Calculated properties

KRb3Pt2H4 (No. 115), -2.4% uniaxial strain parallel to [100] by DFT-HSE06 → theoretical direct gap E_g,dir 2.856 eV
RaAuSF (No. 129) by DFT (LDA) → theoretical direct gap E_g,dir 0.279 eV